DFT results

HfO2, tetragonal, S.G. P42/nmc, 6.25% of cation sites occupied by Si, clamped to the polar phase's (001) plane at +1% biaxial strain, in its own lowest orientation, one quasi-random Hf30Si2O64 cell by DFT-PBEsol (remark: not checked against measurements; the tetragonal cell is distorted, and is tetragonal only on average) → mean high-frequency relative permittivity 4.95